Calculated properties

compound  case  functional  remark  ΔBE(O 1s) vs. O bonded to H and C in AcOH(g) [eV]
(2×1)-reconstructed Si(100) surface with each dimer atom capped by one H  O atom (in C2H4O2; bonded to H and C) of reacted acetic acid (inserted into a surface Si-Si bond), coverage 0.85 per nm²  PBEsol ΔSCF on r²SCAN+rVV10 geometries  not checked against measurements; other products may be lower  -2.52